We ran r2SCAN on HSE06 geometries on Be on Al's site next to Sc on Al's site in wurtzite AlN [P63mc] (charge +1, spin 1, about C1 symmetry, nucleus: Al with 4 N at 1.86 to 1.89 Å, 1.89 Å from the atom with the most spin) (remark: the isotropic part lacks core polarization) and found that its isotropic hyperfine parameter a for ²⁷Al is -13.6 MHz and its axial part b of the aluminum-27 hyperfine interaction (A∥ = A_iso + 2b) is 0.32 MHz.
We ran r2SCAN on HSE06 geometries on Ca on Al's site next to Ge on Al's site in alpha-Al2O3 [R-3c] (charge +1, spin 1/2, about C1 symmetry, nucleus: Al with 6 O at 1.80 to 2.18 Å, 2.18 Å from the atom with the most spin) (remark: the isotropic part lacks core polarization) and found that its isotropic hyperfine parameter a for ²⁷Al is -18.1 MHz and its axial part b of the aluminum-27 hyperfine interaction (A∥ = A_iso + 2b) is 0.33 MHz.